We ran GGA-PBEsol on the neutral H vacancy (VH) in CeC₃O₆H₃ [R3m] (26-atom supercell) (remark: doubtful) and found that its electronic density of states near the Fermi level (within about 0.4 eV) is 0.579 states/eV per atom, its spin polarization ratio near the Fermi energy is 92.00 % and its net spin magnetic moment per cell is 1 μB. We ran r²SCAN on a Bi-for-Fe substitution (BiFe) in L12 Pd₃Fe (1 of 8 replaced) and found that its electronic density of states near the Fermi level (within about 0.4 eV) is 0.697 states/eV per atom, its spin polarization ratio near the Fermi energy is -41.69 %, its net spin magnetic moment per cell is 31.49 μB and its largest local magnetic moment (spin contribution) is 3.613 μB. We ran r2SCAN+SOC on a P-for-Se substitution (PSe) (6-fold site) in Nb₃Se₄ [P6₃/m] (1 of 24 replaced) and found that its electronic density of states near the Fermi level (within about 0.4 eV) is 0.421 states/eV per atom. We ran HSE06 on a neutral Mn-on-Sr antisite defect (MnSr) (site 3 of 3) in FeMn₂Sr₃O₉ [P3m1] (45-atom supercell) and found that its electronic density of states near the Fermi level (within about 0.4 eV) is 0.109 states/eV per atom, its spin polarization ratio near the Fermi energy is 83.30 %, its net spin magnetic moment per cell is 17 μB and its largest local magnetic moment (spin contribution) is 3.910 μB. We ran r²SCAN on a Hf-for-Ca substitution (HfCa) (next to 3 Ga, 7 In and 3 Pt) in ordered CaPtIn₁.₅Ga₀.₅ [Cm] (1 of 8 replaced) and found that its electronic density of states near the Fermi level (within about 0.4 eV) is 0.396 states/eV per atom. When the neutral Sc vacancy (VSc) in Cu₂RhSc [P4/mmm] (32-atom supercell) is calculated with r²SCAN, the electronic density of states near the Fermi level (within about 0.4 eV) is 0.262 states/eV per atom. When Fe6Co3Pt2Ni [P4mm] is calculated with r²SCAN (remark: doubtful: it relaxed to a cell whose proportions differ from the given one's by over 8%), the electronic density of states near the Fermi level (within about 0.4 eV) is 0.662 states/eV per atom, the spin polarization ratio near the Fermi energy is -62.17 % and the largest local magnetic moment (spin contribution) is 3.364 μB. When Cu₂₃ZnZr₃Mg₉ [P31m] is calculated with vdW-DF-cx, the electronic density of states near the Fermi level (within about 0.4 eV) is 0.415 states/eV per atom.